Computed values

PBEsol predicts that tetragonal FeCoNi (100) in No. 107 (3.7 Å thick layer) has a surface energy per unit area of 2.74 J/m2.
r2SCAN predicts that the (100) surface of WP in I41md (9.6 Å film) (remark: doubtful: it includes the strain energy of another functional's geometry) has a surface energy per unit area of 2.37 J/m2.
PBE gives hexagonal TiAl (11-20) in No. 187 (5.7 Å thick layer) (remark: doubtful: it includes the strain energy of another functional's geometry) a surface energy per unit area of 1.46 J/m2.
PET-MAD-S 1.6 (machine-learned potential) gives FeB-type TiSi (100) in No. 62 (13.1 Å thick layer) a surface energy per unit area of 2.66 J/m2.
PBE predicts that orthorhombic Ta2O5 (010) in No. 59 (19.5 Å thick layer) has a surface energy per unit area of 0.68 J/m2.
LDA predicts that trigonal TiTaNbC3 (11-20) in No. 156 (9.3 Å thick layer) has a surface energy per unit area of 3.89 J/m2.
LDA (VWN) predicts that orthorhombic Nb3CN2 (001) in No. 71 (9.5 Å thick layer) (remark: doubtful: it includes the strain energy of another functional's geometry) has a surface energy per unit area of 2.27 J/m2.
PBE gives face-centered cubic Au (111) (18.8 Å thick layer) (remark: doubtful: it includes the strain energy of another functional's geometry) a surface energy per unit area of 0.70 J/m2. In the lab, Au (Fm-3m) shows a mean surface energy of 1.35 J/m².
PW91 gives the (111) surface of δ-TiH2 in Fm-3m (10.2 Å film) (remark: doubtful: it includes the strain energy of another functional's geometry) a surface energy per unit area of 1.28 J/m2.
revPBE gives cubic MgNi2Sn (110) in No. 225 (8.7 Å thick layer) (remark: doubtful: it includes the strain energy of another functional's geometry) a surface energy per unit area of 0.86 J/m2.
PET-MAD-S 1.6 (machine-learned potential) gives trigonal Cd3Hg3S3TeSe2 (10-10) in No. 157 (19.3 Å thick layer) a surface energy per unit area of 0.24 J/m2.
revPBE gives L12 MgAg3 (111) (4.7 Å thick layer) (remark: doubtful: it includes the strain energy of another functional's geometry) a surface energy per unit area of 0.59 J/m2.
r2SCAN predicts that orthorhombic FeB4 (001) in No. 58 (4.5 Å thick layer) (remark: doubtful: it includes the strain energy of another functional's geometry) has a surface energy per unit area of 2.69 J/m2.
r2SCAN predicts that trigonal Cd2HgSeTe2 (11-20) in No. 156 (6.7 Å thick layer) (remark: doubtful: it includes the strain energy of another functional's geometry) has a surface energy per unit area of 0.25 J/m2.
PBEsol gives monoclinic Ba2LaTaO6 (010) in No. 12 (9.1 Å thick layer) a surface energy per unit area of 1.18 J/m2.
WC gives the (110) surface of Ti2AuCu in P4mm (9.0 Å film) (remark: doubtful: it includes the strain energy of another functional's geometry) a surface energy per unit area of 2.03 J/m2.
PBE gives the (100) surface of LiLaTiO4 in P4/nmm (9.4 Å film) a surface energy per unit area of 0.81 J/m2.
PBEsol predicts that the (11-20) surface of hcp Rh in P63/mmc (8.2 Å film) (remark: doubtful: it includes the strain energy of another functional's geometry) has a surface energy per unit area of 2.72 J/m2.
PBEsol gives the (0001) surface of FeCo2 in P-3m1 (18.5 Å film) (remark: doubtful: it includes the strain energy of another functional's geometry) a surface energy per unit area of 2.59 J/m2.
r2SCAN predicts that orthorhombic HfTiS4 (010) in No. 65 (16.8 Å thick layer) has a surface energy per unit area of 0.27 J/m2.
PBEsol gives the (100) surface of NiZnAl4 in I422 (12.1 Å film) a surface energy per unit area of 1.32 J/m2.
PET-MAD-S 1.6 (machine-learned potential) gives the (11-20) surface of InGaAl2N4 in P3m1 (4.8 Å film) a surface energy per unit area of 1.88 J/m2.
PET-OMAD-S (machine-learned potential) predicts that a (101) slab of white tin (Sn) (11.3 Å thick layer) has a surface energy per unit area of 0.43 J/m2. In the lab, Sn (I41/amd) shows a mean surface energy of 0.68 J/m² (solid at melting point).
PBE predicts that rhombohedral IrPd (10-11) in No. 166 (4.8 Å thick layer) has a surface energy per unit area of 1.93 J/m2.
PET-MAD-S 1.6 (machine-learned potential) gives tetragonal NaLiAsPN4 (100) in No. 82 (12.4 Å thick layer) a surface energy per unit area of 1.89 J/m2.
PET-MAD-S 1.6 (machine-learned potential) predicts that trigonal Cd2SSe (11-20) in No. 156 (4.3 Å thick layer) has a surface energy per unit area of 0.32 J/m2.
MACE-MPA-0 (machine-learned potential) gives monoclinic WMoSi4 (110) in No. 12 (6.0 Å thick layer) a surface energy per unit area of 2.23 J/m2.
PBE+D3 predicts that the (100) surface of In3Al2As5 in Imm2 (6.3 Å film) (remark: doubtful: it includes the strain energy of another functional's geometry) has a surface energy per unit area of 0.77 J/m2.
PBE gives tetragonal MgCuAs (001) in No. 129 (18.7 Å thick layer) (remark: doubtful: it includes the strain energy of another functional's geometry) a surface energy per unit area of 0.54 J/m2.
rev-vdW-DF2 gives tetragonal LaRhSi3 (100) in No. 107 (6.4 Å thick layer) (remark: doubtful: it includes the strain energy of another functional's geometry) a surface energy per unit area of 1.35 J/m2.
LDA predicts that monoclinic Ga2Al3P5 (010) in No. 8 (7.7 Å thick layer) (remark: doubtful: it includes the strain energy of another functional's geometry) has a surface energy per unit area of 1.03 J/m2.
PBEsol predicts that orthorhombic Zr2TiC3 (001) in No. 71 (9.7 Å thick layer) (remark: doubtful: it includes the strain energy of another functional's geometry) has a surface energy per unit area of 3.38 J/m2.